At the r2SCAN on HSE06 geometries level, Ge on La's site next to N on O's site in hexagonal La2O3 [P-3m1] (charge +1, spin 1/2, on the O site with 4 La at a mean 2.39 Å, about C1 symmetry, nucleus: N with 1 Ge at 1.83 Å and 4 La at 2.61 to 3.26 Å, part of the defect and with the most spin) (remark: this charge is never the stable one; the sign means little, as η is near 1) shows a quadrupole coupling eQVzz/h of ¹⁴N of 4.41 MHz. At the RPBE level, Mg_4 on clean TiC(100) (most stable structure located, not reacted with the substrate) (remark: the same calculation in r2SCAN+rVV10 missed its lab check; a much lower form may have been missed) shows a binding energy per atom against isolated adatoms (positive if bound) of 0.58 eV, an energy to detach one atom as an isolated adatom of 0.91 eV, an energy per atom relative to the bulk metal of 0.29 eV, a binding energy per atom against free atoms (positive if bound) of 1.04 eV and an energy to split into adsorbed clusters of 2 and 2 atoms of 1.02 eV. According to ωB97M-V/SMD//B3LYP-D4, OH⁻-induced splitting of SiF3-Ge(GeH3)3 (SiGe model cluster) at its Si–Ge bond under aqueous conditions (microsolvated by 3 extra waters, 1 mol/L etchant, associative route) (remark: this method missed its lab check) has an electronic energy of the fourth intermediate relative to the separated reactants (with the bond broken and a new group on the center) of -139.3 kJ/mol, an electronic energy of the fifth transition state relative to the separated reactants (H transfer) of -123.0 kJ/mol and an electronic energy of the product complex relative to the separated reactants of -227.9 kJ/mol. According to r2SCAN, an O atom (bonded to 3 Ga; 3.56 Å from the defect) at an O vacancy (charge 0; the missing O was bonded to 3 In; nearest metals In at 1.7 Å, In at 2.0 Å, In at 2.3 Å, Ga at 3.0 Å and Ga at 3.5 Å) in amorphous indium gallium zinc oxide with an atomic ratio of In:Ga:Zn = 3:2:1 (remark: not checked against measurements; a learned potential made the glass; with the core hole its sign may differ) has an initial-state O 1s binding-energy shift (relative to its element's mean in the defect-free film) of 0.76 eV and an initial-state O 1s binding-energy shift (relative to the same atom without the defect) of -0.01 eV. At the optB86b-vdW on r2SCAN geometries level, vacancy-mediated migration of La in dinickel silicide [#62] (replacing nickel, paired with a nickel vacancy, b the shortest and c the longest axis) (remark: the same calculation in r2SCAN missed its lab check; the whole cell distorts, so it may depend on the cell's size) shows an activation energy of diffusion at a fixed vacancy concentration of 0.71 eV. At the r2SCAN level, the CsCl-type OsAl (2 3 1) planar fault (initial APB vector 1/2[1 -1 1], final vector ≈ [0.65 -0.62 0.57]) (remark: it slid to another displacement vector as it relaxed) shows a radius of the largest interstitial hole, to the nearest nucleus of 1.81 Å. According to TASK, V_As near the interface of coherently strained In0.5Al0.5As on In0.5Ga0.5As(001) (z = 2.2 Å into In0.5Al0.5As, with z = 0 at interface 1, site surrounded by 2 Al and 2 In nearest neighbours) (remark: one site in one model; the same calculation in HSE06 missed its lab check) has a transition level above valence band of In0.5Ga0.5As (+1/-1) of 0.67 eV. According to r2SCAN, an O atom (bonded to 1 In and 3 Zn at 1.95 to 2.18 Å) in a-In-Zn-O (cation ratio In:Zn = 2:1) (melt-quench model no. 4, without defects) (remark: such values missed their lab check; a learned potential made the glass) has a quadrupole coupling C_Q of ¹⁷O of 2.96 MHz and a field-gradient asymmetry η of 0.84. At the PBEsol level, the band of the bend of SiH bonded to Ge and two Si (2 modes per cell) beside the reacting site before the step SiH3CH3(g) → SiH2CH3* + H* (at two bonded surface atoms (bare Ge and bare Ge)) on otherwise H-terminated Si(110) (in-plane cell area of 1.3 nm²) (remark: not checked against measurements) shows an infrared intensity (per cell, field normal to the surface) of 0.9 km/mol. According to PBEsol on r2SCAN geometries, Ga solute in tantalum nitride [#189] (chemical-potential range limited by precipitation of the pure elements or by vacancies forming spontaneously, without other compounds as competing phases) (remark: the same calculation in r2SCAN missed its lab check; may not be converged with the cell's size; this route is in doubt) has an equilibrium activation energy of diffusion by Ta vacancies, from its most stable site (Ta-rich) of 7.62 eV and an equilibrium activation energy of diffusion by Ta vacancies, from its most stable site (N-rich) of 4.93 eV. At the PBEsol level, rhenium diffusion along the (10-11)[1-210] symmetric tilt grain boundary in hexagonal close-packed ruthenium (remark: the same calculation in r2SCAN missed its lab check) shows an activation energy including any defect formation (along [1-210]) of 4.24 eV, an activation energy including any defect formation (along [10-1-2]) of 4.79 eV, an activation energy in the easiest direction minus the bulk's of -1.36 eV and an activation energy in the easiest direction minus the bulk's, plus the segregation energy of -1.46 eV. At the LAK on r2SCAN geometries level, an O atom (bonded to 3 In and 1 Ga; 3.11 Å from the defect) at interstitial H (charge -1; as a hydroxyl; nearest metals In at 2.5 Å, In at 2.6 Å, In at 2.7 Å, In at 2.7 Å and In at 3.0 Å) in amorphous indium gallium zinc oxide with an atomic ratio of In:Ga:Zn = 10:1:1 (remark: such values missed their lab check; a learned potential made the glass; it may ionize in a larger cell; metals trap two of the electrons, and in HSE06 such forms are almost never as stable as charge +1; includes a lasting rearrangement of the glass) shows a quadrupole coupling C_Q of ¹⁷O of -2.21 MHz. At the PBE0-D3(BJ)/SMD//B3LYP-D4 level, the reaction H2O2 + Ge(OH)3(NHGeH3) → Ge(OH)3(OOH) + GeH3(NH2) in aqueous solution (solutes in molecular (undissociated) form, 1 M in pure water, implicit solvation only) (remark: checked against only a few measurements) shows a Gibbs energy of reaction at 25 °C of 8.3 kJ/mol. According to RPBE//rev-vdW-DF2, adsorbed CH2NCH2 → adsorbed CH2NCH + adsorbed H on η2-CuAl(001) with Al/Cu termination, lattice axes labelled so that b < c < a (remark: not checked against measurements) has a reaction energy (each species adsorbed separately) of 0.54 eV. According to r2SCAN+rVV10, wurtzite AlN with Li on 2.08% of the cation sites and Hf on 4.17% of the cation sites (stress-free, one quasi-random Al45Hf2LiN48 cell, uniform polarization reversal through the layered hexagonal structure) (remark: this method missed its lab check; real films switch at far lower fields) has an intrinsic coercive field from the path's steepest slope (forward) of 25.5 MV/cm and an intrinsic coercive field from the path's steepest slope (backward) of 25.4 MV/cm. According to HSE06, the Y_Hf–Y_Hf pair in hafnium silicate [#141] (most stable configuration of each charge state) (remark: the pair may not be bound; not checked against measurements) has a transition level above valence band (-1/-2) of 0.80 eV, a pressure coefficient of the transition level's height above the valence band (-1/-2) of 1 meV/GPa and a pressure coefficient of the transition level's depth below the conduction band (-1/-2) of 23 meV/GPa. At the ωB97M-V/SMD//B3LYP-D4 level, the In(OH)2(H2O)-OGa(OH)2(H2O) cluster (model of an In-, Ga-, Zn- or Sn-based oxide such as IGZO or ITO) undergoing In-O bond cleavage by H3PO4 in aqueous solution (explicit solvation by 3 further H2O, 1 mol dm⁻³ etchant, mechanism in which the metal first coordinates the new ligand) (remark: this method missed its lab check; the change with temperature is unreliable; the metal has fewer neighbors than in many solids, so may react far more easily than its film; the metal may hold too few waters; ωB97M-V's barriers on metals are below measured ones; forms with a further bridge, which can be much lower, were left out) shows a Gibbs energy barrier at 80 °C (largest rise from the reactants or any minimum reached first) of 44.5 kJ/mol, a log10 of the Eyring rate per bond in s⁻¹ (80 °C, 1 mol/L of etchant) of 6.3 and a log10 of the Eyring rate per bond in s⁻¹ (160 °C, 1 mol/L of etchant) of 7.4. According to rev-vdW-DF2, the reaction Hf(CH3O)(MeCp)(CH3)* → Hf(MeCp)(CH3)* + CH3O* on Hf/N-terminated HfN(100) (remark: this method puts whole depositions too far uphill) has a reaction energy (each species adsorbed separately) of 0.51 eV. According to HSE06, polar orthorhombic (Pca21) ZrO2 with Ho on 6.25% of the cation sites and compensating vacancies on 1.56% of the O sites (stress-free, one quasi-random Zr30Ho2O63 cell) (remark: not checked against measurements) has a lattice constant a of 5.280 Å, a lattice constant b of 5.074 Å and a lattice constant c of 5.111 Å. At the LAK on r2SCAN geometries level, an O atom (bonded to 3 Ga; 3.15 Å from the defect) at interstitial H (charge -1; as a hydroxyl; nearest metals Ga at 2.4 Å, Ga at 2.4 Å, Ga at 2.5 Å, Ga at 3.0 Å and Ga at 3.2 Å) in amorphous Ga2O3 (remark: such values missed their lab check; a learned potential made the glass; metals trap two of the electrons) shows a quadrupole coupling C_Q of ¹⁷O of 5.74 MHz. According to DD-r2SCAN, the V_Al–N_O pair in rhombohedral lanthanum aluminate (most stable configuration of each charge state) (remark: rough, as the host's stress is far from linear; not checked against measurements) has a lowest principal value of the elastic dipole (positive if it expands the crystal) (charge +2, Fermi level at the valence band top) of 3.9 eV, a middle principal value of the elastic dipole (positive if it expands the crystal) (charge +2, Fermi level at the valence band top) of 9.2 eV and a highest principal value of the elastic dipole (positive if it expands the crystal) (charge +2, Fermi level at the valence band top) of 14.9 eV. According to r2SCAN on HSE06 geometries, Se on As's site next to interstitial H in zinc-blende GaAs [F-43m] (charge +1, spin 1/2, about C3v symmetry) (remark: this charge is never the stable one) has a net spin on all the As atoms of 0.21 electrons, a net spin on all the Ga atoms of 0.22 electrons, a net spin on all the H atoms of 0.22 electrons and a net spin on all the Se atoms of 0.36 electrons. At the PBEsol level, the band of the O-H stretch of weakly hydrogen-bonded OH bonded to Si (4 modes per cell) at the reacting site before the step O-MoOCl3* + H → O-MoOCl2* + HCl (earlier: MoOCl4 binds at O-H and loses Cl as HCl) on OH-terminated α-cristobalite SiO2(101) with 4.9 single Si-OH groups per nm² (in-plane cell area of 1.6 nm²) (remark: not checked against measurements) shows an infrared intensity (per cell, field normal to the surface) of 130 km/mol. At the ωB97X-D3(BJ) level, gas-phase ligand exchange between TaH2F3 and AlH3 to form TaH3F2 and AlH2F shows a Ta-H distance (new bond in the first product) of 1.73 Å, a Ta-H Mayer bond order (new bond in the first product) of 0.96, a Hirshfeld charge on the Ta in the first product of 0.73 e, a Al-F distance (new bond in the second product) of 1.66 Å, a Al-F Mayer bond order (new bond in the second product) of 1.08 and a Hirshfeld charge on the Al in the second product of 0.61 e. At the PBEsol level, a single Hf atom adsorbed on Pt(100) (remark: the same calculation in r2SCAN+rVV10 missed its lab check on barriers) shows a hopping diffusion barrier in the easiest direction of 1.612 eV and a barrier for exchange with a surface atom of 0.698 eV. According to optB86b-vdW on r2SCAN geometries, K migration by the vacancy mechanism in ZrC [Fm-3m] (on Zr's site, paired with a vacancy of Zr) (remark: not checked against measurements; a lower path may be missing; activation energies built on it missed their lab check) has a migration barrier (in all three dimensions) of 4.54 eV and a top of the highest hop in which the guest moves (above the lowest guest-vacancy pair) of 4.45 eV. According to harmonic transition-state theory on r2SCAN+rVV10//rev-vdW-DF2, the reaction Co(EtCp)2* → Co(EtCp)* + (EtCp)* on Si-terminated CoSi2(111) precovered with 6.1 Co per nm² (in-plane cell area 1.49 nm²) (remark: the same calculation in rev-vdW-DF2 missed its lab check on clean surfaces' barriers; may include the slab's own magnetism; the path may rise further; only an estimate, as no saddle converged; may be too fast, as any rise to the separated fragments isn't counted) has a log10 of the forward rate constant in s⁻¹ (200 °C) of 2.0, a log10 of the forward rate constant in s⁻¹ (300 °C) of 3.8 and a log10 of the forward rate constant in s⁻¹ (400 °C) of 5.2. At the HSE06 on r2SCAN geometries level, an O atom (bonded to 1 In, 1 Ga and 1 Zn; 2.91 Å from the defect) at an O vacancy with one H 3.6 Å away (charge -1; as H on metal; the missing O was bonded to 1 Ga and 3 Zn; the metals nearest to the vacant site are Zn at 1.2 Å, Ga at 1.6 Å, Zn at 2.4 Å, Ga at 3.0 Å and Ga at 3.5 Å) in amorphous indium gallium zinc oxide with an atomic ratio of In:Ga:Zn = 1:3:2 (remark: such values missed their lab check; a learned potential made the glass; metals trap two of the electrons, and in HSE06 such forms are almost never as stable as charge +1) shows a quadrupole coupling C_Q of ¹⁷O of 6.43 MHz. According to LAK on r2SCAN geometries, an In atom (neighbours O at 2.14, 2.17, 2.19, 2.23, 2.30 and 2.34 Å; nearest metal In at 3.10 Å; 2.68 Å from the defect) at interstitial H (charge +1; as a hydroxyl; nearest metals In at 2.4 Å, In at 2.4 Å, In at 2.7 Å, Ga at 2.7 Å and Ga at 2.9 Å) in a-In-Ga-O (cation ratio In:Ga = 2:1) (remark: such values missed their lab check, which had only other elements; a learned potential made the glass) has a quadrupole coupling C_Q of ¹¹⁵In of 53 MHz and a field-gradient asymmetry η of 0.46. According to TASK on r2SCAN geometries, SiGe (F-43m) with Se on 1.56% of the Ge sites (3.7×10²⁰ cm⁻³) (ordered alloy, periodic array of neutral dopants, at the undoped r2SCAN lattice, no spin-orbit coupling) (remark: not checked against measurements; its carriers are neither clearly free nor bound; the conduction band edge is ill-defined) has a shift on doping of the lowest level into which the conduction band edge splits of -0.263 eV, a spectral weight of the lowest level into which the conduction band edge splits of 39 %, a shift on doping of the second-lowest level into which the conduction band edge splits of 0.022 eV, a spectral weight of the second-lowest level into which the conduction band edge splits of 28 %, a shift on doping of the third-lowest level into which the conduction band edge splits of 0.183 eV and a spectral weight of the third-lowest level into which the conduction band edge splits of 31 %. At the r2SCAN level, an O atom (bonded to 1 Ga and 2 Zn; 3.65 Å from the defect) at interstitial H (charge +1; as a hydroxyl; nearest metals Zn at 2.3 Å, Ga at 2.6 Å, Ga at 2.6 Å, Zn at 2.6 Å and Zn at 2.7 Å) in amorphous Ga-Zn oxide (Ga:Zn = 1:1) (remark: such values missed their lab check; a learned potential made the glass) shows a quadrupole coupling C_Q of ¹⁷O of 4.88 MHz and a field-gradient asymmetry η of 0.79. According to PBEsol on r2SCAN+rVV10 geometries, a slab model of the orthorhombic Pbcn HfO2 (010) surface (free-standing, 6 cation layers) (indexed in a 4.9 × 5.7 × 5.2 Å basis, double-sided H2O adsorption, 2 per side per 25 Å² cell) (remark: not checked against measurements; it may have no barrier to the lower form; sensitive to the arrangement of H; only metastable) has a magnitude of the difference between its faces' vacuum levels of 0.03 eV.